When I4/mmm diplatinum silicide (101) covered by Pm-3n V3Sn(111) is calculated with r2SCAN+rVV10, the work of separation per unit area is 4.19 J/m^2, the minimum interfacial distance is 2.53 Å and the junction contact potential is -1.01 eV.